Simulation summary

Ag2ScF5 (Pnma) was studied in r²SCAN, where its silver 4d occupation number per atom equals 10, its occupied Ag 4d band center relative to the valence band maximum equals -0.71 eV, its scandium 3d occupation number per atom equals 1.0, its occupied Sc 3d band center relative to the valence band maximum equals -4.70 eV, its fluorine 2p occupation number per atom equals 5.6 and its occupied F 2p band center relative to the valence band maximum equals -3.99 eV.

Within r²SCAN, GdCu2ScO2Se2 (P4mm) is found to have a mean atomic spin moment of gadolinium including its induced spin density of 7 μ_B.